Computed values

According to r2SCAN+rVV10, GeS (space group P63mc) has a single-axis rms displacement u_rms (Ge, 298 K) of 0.142 Å and a single-axis rms displacement u_rms (S, 298 K) of 0.144 Å.

At the r2SCAN meta-GGA level, the 197Au Mössbauer spectrum of NiCu2Au (space group Pmmm) shows a QS(Au) of 1.44 mm/s, an EFG tensor eigenvalue Vzz for Au of 13.5 ×10²¹ V/m² and a quadrupole asymmetry parameter for gold of 0.04.

According to HSE06 hybrid DFT, CoFeMgO4 (space group P4122) has a largest magnitude of the magnetisation integrated over one Fe-centred atomic sphere of 4.06 Bohr magnetons and a largest magnitude of the magnetisation integrated over one O-centred atomic sphere of 0.20 Bohr magnetons.

According to r2SCAN meta-GGA, Cu2Li2O9S2 (space group P42) has a u_rms of Li along c at 298 K of 0.163 Å, an rms displacement of Li perpendicular to c at 298 K of 0.137 Å, a u_rms of Cu along c at 298 K of 0.083 Å, an rms displacement of Cu perpendicular to c at 298 K of 0.094 Å, a u_rms of S along c at 298 K of 0.087 Å and an rms displacement of S perpendicular to c at 298 K of 0.089 Å.

According to r2SCAN meta-GGA, AuPt2Zr (space group I4/mmm) has an EFG tensor eigenvalue Vzz for Pt of 1.94 ×10²¹ V/m² and a quadrupole asymmetry parameter for platinum of 0.00.

According to r2SCAN meta-GGA, TlCu2O2 (space group Imma) (at 300 K) has a lattice thermal conductivity κL of 3.1 W m-1 K-1, a lattice contribution to thermal conductivity in the isotopically pure limit of 3.2 W m-1 K-1, a lattice thermal conductivity κL for 100 nm grains of 2.5 W m-1 K-1, a lattice contribution to the thermal diffusivity of 1.3 mm²/s, a volumetric heat capacity at constant volume of 2.34 MJ/(m³ K) and a heat-capacity-weighted anharmonic linewidth-to-frequency ratio in percent of 2.1.

According to HSE06 hybrid DFT, Ni on Si's site in zinc-blende GeSi (space group F-43m) (remark: further charges may be stable) has a charge-state transition level (0/-) referenced to the VBM of 0.46 eV and a charge-state transition level (0/-) under the CBM of 0.64 eV.

At the HSE06 hybrid DFT level, the chlorine–lanthanum complex (Cl_O–La_Al) in corundum (Al2O3) (remark: Cl_O–La_Al(-1) is lower with its parts further apart; the host may rearrange around Cl_O–La_Al(-1); shallow levels aren't counted) shows a lowest stable q of -1 e.

At the r2SCAN + spin-orbit coupling level, Cr3Te4 (space group C2/m) shows a magnetocrystalline anisotropy constant of 0.51 MJ/m³, a magnetocrystalline anisotropy energy of 0.18 meV per magnetic atom, a magnetic anisotropy field HK of 1.9 T, a dimensionless magnetic hardness (κ) of 1.18 and an upper limit of the energy product of 91 kJ/m³.

According to r2SCAN meta-GGA, CaIrSi2Zn (space group I-4m2) has an EFG tensor eigenvalue Vzz for Ir of -12.1 ×10²¹ V/m² and a quadrupole asymmetry parameter for iridium of 0.00.

According to r2SCAN+rVV10, Mn3Se2S4 (space group P3m1) has a fractional change in magnetic moment per fractional change in volume of -0.24 and a bulk modulus −V(∂P/∂V) of 20.6 GPa.

According to r2SCAN + spin-orbit coupling, Hf2Ni9V (space group P4/mmm) has a magnetocrystalline anisotropy constant of -0.19 MJ/m³ and a magnetocrystalline anisotropy energy of -0.17 meV per magnetic atom.